BiNbO10Ta2 (Amm2)
functional: PBE
average electron effective mass: 1.09 m_e

CdMgO3Zn (Cm), at 4 GPa
functional: PBEsol
average electron effective mass: 0.19 m_e